Simulation summary

Ta at the Mo Σ3 (111) symmetric tilt GB with [1-10] tilt axis (bcc), substituted for Mo where the boundary is most open, one solute atom per 0.69 nm² of grain boundary / r²SCAN (remark: this method missed its lab check) / impurity segregation energy with respect to the substitutional position in bulk Mo (negative = attractive) 0.03 eV